ML NbOBr2 (structure type: NbOI2), at -2% strain along the halogen-bridged axis with the other axis held, relaxed from a polar start / r²SCAN+rVV10 (remark: not checked against measurements) / min. Nb-O bond length (Nb CN 6): 1.82 angstrom / longest Nb–O contact around Nb in 6-fold coordination: 2.05 angstrom / min. Nb-Br bond length (Nb CN 6): 2.58 angstrom / longest Nb–Br contact around Nb in 6-fold coordination: 2.67 angstrom
gaseous NbO2Cl⁺, doublet, cation of: chlorodioxoniobium / ωB97X-D3(BJ) / shortest central atom–ligand distance d(Nb–O): 1.657 angstrom / maximum Nb–O distance (central atom to ligand): 1.838 angstrom / r(Nb-Cl): 2.219 angstrom / smallest Cl–Nb–O valence angle: 109 ° / θ_max(Cl–Nb–O): 110 ° / O-Nb-O bond angle: 99 °
gaseous NbO(OH)3 / PBE0-D3(BJ) / shortest center-to-ligand Nb-O distance: 1.692 angstrom / longest Nb-O bond length, centre to ligand: 1.903 angstrom / IAO atomic charge at the Nb centre: 1.77 e / QTAIM charge on the central Nb: 2.74 e